Simulation summary

When CaZn2P2 in P-3m1 is calculated with GGA-PBEsol, the D_calc is 4.171 g/cm3, the ⟨d_NN⟩ is 2.506 Å, the lattice parameter along the a axis is 3.987 Å, the unit-cell parameter c is 6.733 Å and the average distance from the Zn site to its 4 nearest neighbors is 2.432 Å. Experiment gives it a = 4.038, c = 6.836 Å (CaAl2Si2 type, X-ray diffraction).